| Compound | Symmetry | Theory | Magnetic moment [μB/atom] |
|---|---|---|---|
| CuPt5 | Cmmm | r²SCAN | 0.00 |
| LiMgPtAl | F-43m | r²SCAN | 0.00 |